We ran HSE06 on a P atom occupying an O lattice site (P_{O}) in low quartz (SiO2) (in its lowest form at each charge) (remark: not checked against measurements) and found that its (0/−) acceptor level above the valence band is 4.88 eV, its shift per unit pressure of the (0/-1) defect level measured from the valence band edge, E_T − E_V is 30 meV/GPa and its pressure coefficient of the (0/-1) transition level relative to the conduction band, as depth below the CBM is 75 meV/GPa.
When gaseous Mo(EtCp)2H2 is calculated with PBE0-D3(BJ), the r_min(Mo–C), centre to ligand is 2.226 Å, the r_max(Mo–C), central atom to ligand is 2.336 Å, the Mo-H internuclear separation (center-ligand) is 1.672 Å, the q(Mo) of the central atom, IAO is 0.65 e and the q_Bader(Mo), central atom is 1.29 e.